First-principles data

MnCoPtAl in No. 216 (biaxially strained by -1% in the (110) plane) was studied in PBEsol+DMFT, where its largest lasting moment of a d shell in the paramagnet equals 3.614 μB and its largest instantaneous moment of a d shell equals 3.758 μB.